Computed values

Bi₃Ga₂AlRb₃H₃ in R3 | DFT (LDA) (remark: doubtful: the gap is so narrow that the bands may be inverted) | hole mass (harmonic mean over directions): 0.045 m_e